| Crystal | Symmetry | Theory | Cohesive energy including spin-orbit coupling [eV per atom] |
|---|---|---|---|
| YWO4Cl | C2/m | r2SCAN | 6.30 |
| BePtF6 | R-3 | r2SCAN | 3.96 |